Calculated properties

Compound; Symmetry; Case; Method; Remark; Computed direct band gap [eV]
AlCaPO; P6₃mc; on the lattice of CaAlAsO; N12-SX; -; 3.934
Heusler TaRu2Al; Fm-3m; -; HSE12s; doubtful; 0.935
SnTi₃O₈; P4̄3m; on the lattice of Zr3SnO8; HSE06 hybrid DFT; -; 3.483
RbLi2VO4; I-42m; on the lattice of KLi2VO4; HSE12+SOC; -; 6.020